Compound & Case & Theory & new Si-Si bond length in the product [Å] & Bond distance of the new C-Si bond in the product state [Å] \\
\hline
clean Si(001)-(2×1) & reaction SiH3CH3(g) → SiH3* + CH3* (dissociative adsorption; the two halves go to the two atoms of one dimer) at whichever two nearby dimer atoms give the lowest path (bare Si and bare Si), in-plane supercell area 2.36 nm² & r2SCAN+rVV10 & 2.34 & 1.88 \\